Crystal, Space group, Method, Result
PbInI5, I-4, r2SCAN+rVV10, density 5.29 g cm⁻³; energy of cohesion 2.47 eV atom⁻¹
GaTeI, Pnma, r2SCAN+D4, conduction-band effective mass 0.41 m_e